First-principles data

Cu<sub>2</sub>Fe<sub>2</sub>La<sub>3</sub>Si<sub>4</sub> [Immm]; HSE; mean density of states in a window of roughly ±0.4 eV centred on E<sub>F</sub>: 0.479 states/eV per atom